Computed values

Nᵢ–Sn_Hf in monoclinic hafnium oxide [P2₁/c, monoclinic] (ground-state configuration in each charge state) was studied in DD-r2SCAN (remark: not checked against measurements), where its relaxation volume (charge 0) equals 1.2 Å³.
Within r2SCAN, polar orthorhombic (Pca21) Hf₀.₅Zr₀.₅O₂ with Y on 12.5% of the cation sites and W on 6.25% of the cation sites (mechanically free, single SQS configuration Hf₁₃Zr₁₃Y₄W₂O₆₄, uniform polarization flip, spacer layers turn polar and polar layers turn into spacers) (remark: not checked against measurements) is found to have a switching barrier of 23.1 meV per formula unit, an energy of the reversed state relative to the start, with the dopants left in place of 1.7 meV per formula unit and a spontaneous polarization (half the charge switched along c) of 44.9 μC/cm².
An O atom (bonded to 1 In and 2 Ga; 2.75 Å from the defect) at an O vacancy (charge 0; the missing O was bonded to 1 In and 2 Ga; nearest metals In at 1.5 Å, Ga at 1.9 Å, In at 3.2 Å, Ga at 3.2 Å and Ga at 3.4 Å) in amorphous ternary oxide containing indium and gallium in a mole ratio of 2 to 1 was studied in r2SCAN (remark: such values missed their lab check; a learned potential made the glass; includes a lasting rearrangement of the glass; the sign means little, as η is near 1), where its quadrupole coupling C_Q of ¹⁷O equals -4.41 MHz and its field-gradient asymmetry η equals 0.95.
Within r2SCAN+rVV10, the reaction O-ZnCl* + H2O → O-Zn(OH)* + HCl (co-reactant's ligand exchange; following O-H* + ZnCl2 → O-ZnCl* + HCl; the grafted Zn is bonded to one O and one OH of the surface) on hydroxylated wurtzite ZnO(0001), with 5.6 bridging OH per nm² (1.08 nm² cell) (remark: not checked against measurements; includes a rearrangement of the surface; the polar slab has an unscreened field; the reference surface relaxed to a lower form; the surface rearranged as it relaxed) is found to have an adsorption energy before reaction (negative if bound) of -1.55 eV.
a Ge dangling bond with three O back-bonds plus an added H atom near the interface between GeO₂ and Ge(110) (2.0 angstroms inside the GeO₂ (amorphous) from interface 2) was studied in HISS (remark: one site in one model; a lower structure may be missing; not checked against measurements), where its passivation reaction energy (negative if exothermic) exchanging atoms with H2 molecules (Fermi level at mid-gap of Ge) equals -1.33 eV.
Within RPBE//rev-vdW-DF2, the reaction Ir(C2H4)2(Cp)* → Ir(C2H4)2* + (Cp)* on Ir(111) precovered with 5.0 O per nm² (1.61 nm² cell) (remark: the clean surface's value is doubtful; the saddle is mainly another motion than the bond's breaking) is found to have an energy of the transition state less that on the clean surface, both relative to the gas of 0.92 eV.
Within r2SCAN+rVV10, an F atom (in C5HCuF6O2; bonded to C; one of 6 alike) of the adsorbed product of the step O-H* + Cu(hfac)2 → O-Cu(hfac)* + Hhfac on α-cristobalite SiO2(101) with 4.9 single silanols per nm² (coverage 0.61 per nm²) (remark: the product may have lower forms) is found to have a bond length F-C of 1.34 Å and a height above the adsorbate-free surface's top heavy atom of 4.9 Å.
Within RPBE//rev-vdW-DF2, the dissociation of adsorbed CH₃CH₂I into adsorbed CH₂CH₂I and H on CH₂CHCH₂-precovered Rh(111) (3.0 CH₂CHCH₂ per nm²) (periodic surface cell of 1.01 square nanometres) (remark: not checked against measurements; the layer rearranges into a higher form than its reference, and a lower one may exist; an adsorbed state may be short-lived) is found to have a reaction energy (each species adsorbed separately) of 1.08 eV.